Calculated properties

W_3 cluster on the clean AlN(10-10) surface, unreacted on the surface by PBEsol (remark: the same calculation in r2SCAN+rVV10 missed its lab check) => energy of the heaped or upright form less the flat-lying form 1.18 eV
gas-phase reaction Zn(NEtMe)2 + H2S → Zn(NEtMe)(SH) + HNEtMe by transition-state theory on CCSD(T)//PBE0-D3(BJ) (remark: not checked against measurements; the reactants first form a complex; the barrier from the reactants' complex may be much higher) => log10 of the rate per molecule in s⁻¹ under 100 Pa of the co-reactant (200 °C) 3.3, log10 of the rate per molecule in s⁻¹ under 100 Pa of the co-reactant (300 °C) 3.1, log10 of the rate per molecule in s⁻¹ under 100 Pa of the co-reactant (400 °C) 3.0
*MoCl3 → *MoCl2 + *Cl on Mo3Si(110) (Si-terminated) by harmonic transition-state theory on rev-vdW-DF2 (remark: this method missed its lab check on barriers; no saddle was found on the path) => log10 of the forward rate constant in s⁻¹ (200 °C) 11.2, log10 of the forward rate constant in s⁻¹ (300 °C) 11.7, log10 of the forward rate constant in s⁻¹ (400 °C) 12.0, log10 of the backward rate constant in s⁻¹ (300 °C, per site at unit coverages) 11.5
amorphous InGaZnO4 generated with a cooling rate of 270 K/ps, O atom (bonded to 1 Ga and 2 Zn; 3.32 Å from the defect) at interstitial H (charge -1; as H on metal; nearest metals Zn at 1.6 Å, Zn at 1.8 Å, In at 2.7 Å, Zn at 3.2 Å and Zn at 3.6 Å) by HSE06 on r2SCAN geometries (remark: such values missed their lab check; a learned potential made the glass; the structure isn't a minimum in HSE06; usually not the lowest form at this charge) => quadrupole coupling C_Q of ¹⁷O 5.13 MHz
reaction Mo((CH3)3CN)2(CH3NCH2)(N(CH3)2)* → Mo((CH3)3CN)2(N(CH3)2)* + CH3NCH2* on Si-terminated hexagonal MoSi2(10-11) by harmonic transition-state theory on RPBE//rev-vdW-DF2 (remark: only an estimate, as no saddle converged) => log10 of the forward rate constant in s⁻¹ (200 °C) 6.3, log10 of the forward rate constant in s⁻¹ (300 °C) 7.6, log10 of the forward rate constant in s⁻¹ (400 °C) 8.5, log10 of the backward rate constant in s⁻¹ (300 °C, per site at unit coverages) -5.3
silicon (Si), pair made of substitutional N and substitutional Zn, charge 0, spin 1/2, about Cs symmetry, nucleus: Zn with 3 Si at 2.39 to 2.48 Å and 1 N at 2.40 Å, part of the defect, 2.48 Å from the atom with the most spin by DD-PBE0 on HSE06 geometries (remark: the isotropic part lacks core polarization) => isotropic ⁶⁷Zn hyperfine coupling a -16.5 MHz, axial ⁶⁷Zn hyperfine coupling b (A∥ = a + 2b) 8.28 MHz
V_O with added F near the a-Al2O3/a-In3GaZn2O8 interface, z = 0.4 Å into amorphous Al2O3, with z = 0 at interface 1 by HISS (remark: one site in one model; not checked against measurements) => binding energy (positive if bound) relative to a free F atom (charge +1 before and after) 7.57 eV
amorphous SiO2 with 4.1 OH/nm², reaction O-H* + SiCl4 → O-SiCl3* + HCl, 1.45 nm² supercell, gas pressure 10 Pa by transition-state theory on HSE06-D3(BJ)//r2SCAN+rVV10 (remark: not checked against measurements; one patch of a glass that a learned potential made; the slab has a lower form) => Arrhenius activation energy of desorption of the gaseous product (250 °C) 0.28 eV, log10 of the rate constant of desorption of the gaseous product in s⁻¹ (250 °C) 12.6
an isolated pair of neutral Tc and Sb atoms, lowest electronic state found, relative to the separate atoms by scalar-relativistic MP2 (remark: not checked against measurements) => interaction energy (2.2 Å apart) -1.791 eV, interaction energy (2.4 Å apart) -1.396 eV
cubic lanthana in Ia-3, Li interstitial by HSE06 (remark: r2SCAN misplaces the host's 4f levels; a lower state may be missing; a less sure level; may be too shallow; the host's gap may be too narrow; this method missed its lab check) => transition level above valence band (+1/0) 4.42 eV, transition level below conduction band (+1/0) 0.52 eV
2H-MoS2 in P63/mmc, interstitial C by r2SCAN+rVV10 (remark: this charge state isn't settled) => Bader charge of the C atom (defect charge 0) -1.02 e
amorphous SiOCN containing 11 atomic percent hydrogen (modeled as Si40O40N18C10H14), one triplet O2 molecule, at one cell's bottleneck, in a ring of 9 Si, 2 C, 4 N and 3 O atoms, centred 1.97 Å from the nearest atom of the undisturbed glass, closest contact O to H 2.37 Å, at the transition state by r2SCAN+rVV10 (remark: the glass is a bond-switching model; the search can miss sites where the gas takes an electron or reacts) => harmonic wavenumber of the guest with the glass held still (highest mode) 1570 cm-1, harmonic wavenumber of the guest with the glass held still (2nd highest mode) 260 cm-1, harmonic wavenumber of the guest with the glass held still (3rd highest mode) 240 cm-1, harmonic wavenumber of the guest with the glass held still (4th highest mode) 160 cm-1, harmonic wavenumber of the guest with the glass held still (5th highest mode) 110 cm-1
β-Si3N4(0001) slab carrying 6.0 OH and 6.0 NH surface groups per nm², reaction MoO2Br2 → MoO2Br2(HO)* (in which the surface's Si-O bond parts, with what it took from the surface in brackets), 1.50 nm² supercell, gas pressure 10 Pa by transition-state theory on rev-vdW-DF2//r2SCAN+rVV10 (remark: this method missed its lab check on sticking probabilities; the product can fall back, so it assumes a further step that takes 1 s; the slab has a lower form; with estimated vibrations) => log10 of the net rate per site in s⁻¹, ignoring competing reactions (150 °C) -11.0, log10 of the net rate per site in s⁻¹, ignoring competing reactions (250 °C) -9.7, log10 of the net rate per site in s⁻¹, ignoring competing reactions (350 °C) -10.2, log10 of the net rate per site in s⁻¹, ignoring competing reactions (450 °C) -10.7
Na adatom on free-standing O-doped 1H-MoSe2 monolayer (one upper-face Se replaced by O) by RPBE on r2SCAN+rVV10 geometries (remark: not checked against measurements) => barrier to pass through the sheet from where it lands (from above) 5.35 eV, barrier to pass through the sheet from where it lands (from below) 4.92 eV
an O vacancy with added S near the interface of amorphous Al2O3 on amorphous InGaZnO4, 0.7 Å into the amorphous InGaZnO4 from interface 2 by TASK (remark: one site in one model; a metastable level in HSE06; the glass itself may hold the carrier; a nearby site is lower; a lower state of another sort isn't counted; includes a wider rearrangement of the stack; an unsure charge correction; the same calculation in HSE06 missed its lab check) => transition level above valence band of amorphous InGaZnO4 (+3/+2) 0.42 eV
CH3OH adsorbed on Ir(111) with an F precoverage of 3.9 nm⁻², cell cross-section 1.03 nm^2 by rev-vdW-DF2 => net Bader charge on the adsorbate 0.19 e, work function change on adsorption -0.86 eV, highest harmonic wavenumber of the adsorbate 3037 cm-1